HSE gives Sr2Sc2O5 (C2/m) a calculated smallest valence-to-conduction band separation at the same k-point of 5.29 eV.

r2SCAN+DMFT at 600 K with J = 1 eV predicts that barium vanadium trisulfide (Cmcm) (j: 1.0, double counting: following, bands: r2scan, kelvin: 600) has a magnetic-ion contribution to the states at the poorer edge of the DMFT gap (0 if there is no gap or a wide band sets it) of 0.00 %.

r²SCAN gives the (110) surface of ThMn2GaSi (I4mm) a surface energy per unit area of 1.72 J/m².

r²SCAN predicts that Au5BO4 (P-1) has an atomic volume of 14.7 Å³ per atom.

r2SCAN+rVV10 predicts that Mg2Sc2Se5 (C222) has a mass per unit volume of 4.41 g/cm³, a ΔE vs. competing phases of 5 meV per atom and a cohesive energy (E_coh) of 4.59 eV per atom.

GGA-PBEsol gives Nb4Si (P4/nbm) an atomic volume of 16.8 Å³ per atom.

r²SCAN predicts that the (010) surface plane of CdCr2S3 (Cc) has a surface energy per unit area of 0.51 J/m².

r²SCAN predicts that TiTa2V2C4As (P63/mmc) has a modulus of rigidity (G) of 181.3 GPa and a Young's modulus of 438 GPa.

r2SCAN+rVV10 gives NbSbSe4 (P21/m) a magnetization M of 0.00 μ_B/atom.

r2SCAN+rVV10 predicts that PbYbSnTe3 (P3m1) has an atomic volume of 32.5 Å³ per atom.

r2SCAN+DMFT at 600 K with a fixed double counting predicts that L12 Ni3Ge (double counting: fixed, bands: r2scan, kelvin: 600) has a magnetic-ion contribution to the states at the poorer edge of the DMFT gap (0 if there is no gap or a wide band sets it) of 0.00 %.

r²SCAN gives BaNdCuO2(BO3) (P4bm) a modulus of rigidity (G) of 63 GPa and a Young's modulus of 161 GPa.

r²SCAN gives Sr2NiO4 (I4/mmm) an incompressibility of 125 GPa.

HSE gives Sr3O(OH)4 (P-3m1) a calculated energy gap of 5.01 eV.

r²SCAN gives the (102) surface plane of Li3Mn4N4 (I-42m) (remark: perhaps lowered by a distortion) a surface energy per unit area of 0.70 J/m².

r2SCAN+U predicts that lithium iron(III) diphosphate (P-1) has a modulus of rigidity (G) of 40 GPa and a Young's modulus of 102 GPa.